Simulation summary

MACE-MPA-0 (machine-learned potential) run on TiSiC2 (P3m1) (remark: without LO-TO splitting) finished: highest Γ-point phonon frequency = 700 cm^-1
HSE06@PBE run on Bi₃SbTe₆, sheet, uniaxially strained by +2% along a shortest lattice vector, transverse dimensions unchanged finished: computed direct band gap = 1.550 eV
PBE run on rhombohedral YKS₂ (R3̄m, no. 166), +3% (0001) biaxial strain finished: low-frequency dielectric constant = 14
LDA run on rhombohedral ScAgF₄ (R3̄m, no. 166), lattice fixed to that of NaScF₄ finished: me* = 0.57 mₑ
WC run on tetragonal Hf₂PbBaO₆ (P4/mmm, no. 123) (remark: doubtful) finished: directionally averaged hole effective mass (harmonic mean) = 1.520 mₑ
PBE+U run on Li4TaFe3O8 (P2) finished: maximum spin magnetic moment on a single atom = 4.270 μ_B
PBEsol run on monoclinic WGe₂SiO₈ (C2, no. 5) (remark: doubtful) finished: me* = 3.63 mₑ
HSE06@PBE run on NaTlO2 (R-3m) finished: computed direct band gap = 1.877 eV